Computed values

## (102) BaMg4Si3 surface [P4/mmm]
r²SCAN results
adsorption energy of intact H2 (r²SCAN): -0.07 eV

## (010) fergusonite lanthanum orthoniobate surface [C2/c]
r²SCAN results
adsorption energy of intact H2 (r²SCAN): -0.11 eV

## YNiO3 [Pnma], (11-2) surface
r²SCAN results
adsorption energy of intact H2 (r²SCAN): -0.14 eV

## (0001) In15SnO24 surface [R-3]
r²SCAN results
adsorption energy of intact H2 (r²SCAN): -0.06 eV

## ScZr3 [P63/mmc], (20-21) surface
r²SCAN results
adsorption energy of intact H2 (r²SCAN): -0.19 eV

## (103) ZrTa2C3 surface [Immm]
r²SCAN results
adsorption energy of intact H2 (r²SCAN): -0.17 eV

## (101) Zn2GeS4 surface [I-42m]
r²SCAN results
adsorption energy of intact H2 (r²SCAN): -0.09 eV

## (111) CdIn5O8 surface [F-43m]
r²SCAN results
adsorption energy of intact H2 (r²SCAN): -0.12 eV

## AgCuGa2O4 [P-6m2], (11-20) surface
r²SCAN results
adsorption energy of intact H2 (r²SCAN): -0.10 eV

## (101) Li2GeVO5 surface [P4/nmm]
r²SCAN results
adsorption energy of intact H2 (r²SCAN): -0.13 eV

## (100) chromium(III) tantalate surface [I41md]
r²SCAN results
adsorption energy of intact H2 (r²SCAN): -0.34 eV

## (103) LaMg5Zn2 surface [Immm]
r²SCAN results
adsorption energy of intact H2 (r²SCAN): -0.13 eV

## (10-1) SrLa7Cu4Sn4O24 surface [Pm]
r²SCAN results
adsorption energy of intact H2 (r²SCAN): -0.12 eV

## (100) La4SbTe3 surface [I4/mmm]
r²SCAN results
adsorption energy of intact H2 (r²SCAN): -0.15 eV

## (11-1) Co4MnS8 surface [C2/m]
r²SCAN results
adsorption energy of intact H2 (r²SCAN): -0.22 eV

## (100) LaPt2Zn4 surface [P42/mnm]
r²SCAN results
adsorption energy of intact H2 (r²SCAN): -0.09 eV

## (0001) ilmenite cadmium metatitanate surface
r²SCAN results
adsorption energy of intact H2 (r²SCAN): -0.09 eV

## (110) Y12Al3O5 surface [Ia-3d]
r²SCAN results
adsorption energy of intact H2 (r²SCAN): -0.20 eV

## (131) YNiGe2 surface [Cmcm]
r²SCAN results
adsorption energy of intact H2 (r²SCAN): -0.40 eV

## Pr3BiO6 [R-3], (21-31) surface
r²SCAN results
adsorption energy of intact H2 (r²SCAN): -0.18 eV

## (021) zirconium digermanide surface [Cmcm]
r²SCAN results
adsorption energy of intact H2 (r²SCAN): -0.11 eV

## LaTa3O9 [P21/m], (111) surface
r²SCAN results
adsorption energy of intact H2 (r²SCAN): -0.16 eV

## (011) Rb4In2S5 surface [P-1]
r²SCAN results
adsorption energy of intact H2 (r²SCAN): -0.08 eV

## (11-22) Zr5Sn3O surface [P63/mcm]
r²SCAN results
adsorption energy of intact H2 (r²SCAN): -0.56 eV